{"formula": "lutetium aluminum oxide LuAlO3", "sg": "R-3c", "xc": "r2SCAN+D3", "volumetric mass density [g/cm³]": 8.49, "energy above the convex hull of competing phases [meV atom⁻¹]": 55, "measured": "LuAlO3 (perovskite, Pnma): density = 8.3 g/cm³ (single crystal, Ce-activated)"}
{"formula": "SrCaSi2N4", "sg": "C2", "xc": "DFT (r2SCAN)", "volume [Å³ per atom]": 13}
{"formula": "lithium neodymium oxide LiNdO2", "sg": "P3m1", "xc": "DFT (r2SCAN)", "formation enthalpy [eV per atom]": -2.9}
{"formula": "neodymium ruthenium silicide NdRuSi", "sg": "P4/nmm", "xc": "DFT-PBE", "formation enthalpy [eV per atom]": -0.8}
{"formula": "rubidium palladium sulfide Rb2Pd3S4", "sg": "Fmmm", "xc": "HSEsol", "theoretical energy band gap [eV]": 2.2}
{"formula": "thallium bismuth selenide TlBiSe2", "sg": "R-3m", "xc": "r2SCAN+rVV10", "volume [Å³ per atom]": 30}
{"formula": "yttrium magnesium boride YMg2B6", "sg": "Pmma", "xc": "DFT (r2SCAN)", "volume [Å³ per atom]": 10}
{"formula": "cesium potassium gadolinium hydride Cs2KGdH6", "sg": "Fm-3m", "xc": "DFT-PBE", "volumetric mass density [g/cm³]": 3.34, "energy above the convex hull of competing phases [meV atom⁻¹]": 83, "atomization energy per atom [eV per atom]": 2.22}